Computed values

formula; case; theory; remark; adsorption energy (negative if bound) [eV]
CF4 on the dehydroxylated, siloxane-bridged α-quartz SiO2(0001) surface; intact molecule, surface coverage 0.70 nm^-2; rev-vdW-DF2//r2SCAN+rVV10; not checked against measurements; -0.16